First-principles data

With r²SCAN+D3(BJ), we obtain for a neutral hafnium vacancy in trigonal HfSeTe (P3m1) (27 atoms per supercell) a mean outward shift of the defect site's first shell of neighbours of 0.135 Å and a largest shift of a host atom of 0.486 Å.